{"formula": "CuAu-ordered InAlAs2", "sg": "P-4m2", "case": "neutral As interstitial, 32-atom cell", "xc": "PBE", "largest atomic shift in the host crystal [Å]": 1.335}
{"formula": "Na2Au", "sg": "I4/mcm", "case": "neutral C_{i} defect, 24-atom supercell", "xc": "PBEsol", "largest atomic shift in the host crystal [Å]": 0.417}
{"formula": "AuSn2Sb2", "sg": "P-1", "case": "neutral Au_{Sb} defect, 30-atom supercell", "xc": "PBEsol", "largest atomic shift in the host crystal [Å]": 0.291}
{"formula": "ZnS (zinc monosulfide)", "sg": "P42/mnm", "case": "neutral H_{i} defect, 32-atom supercell", "xc": "PBEsol", "largest atomic shift in the host crystal [Å]": 0.732}
{"formula": "wurtzite GaAs", "sg": "P63mc", "case": "neutral H interstitial, 36-atom cell", "xc": "PBEsol", "largest atomic shift in the host crystal [Å]": 0.472}
{"formula": "ScCu3In2O6", "sg": "C2/m", "case": "neutral H_{i} defect, 36-atom supercell", "xc": "PBEsol", "largest atomic shift in the host crystal [Å]": 0.191}
{"formula": "WMoSSe3", "sg": "Cm", "case": "neutral Mo interstitial, 24-atom cell", "xc": "PBE+D3(BJ)", "largest atomic shift in the host crystal [Å]": 0.996}
{"formula": "Si3Ge2Sn", "sg": "P3m1", "case": "neutral Sn_{i} defect, 24-atom supercell, +1% in-plane biaxial strain, (0001)-oriented in the ordered crystal's frame", "xc": "PBEsol", "largest atomic shift in the host crystal [Å]": 2.772}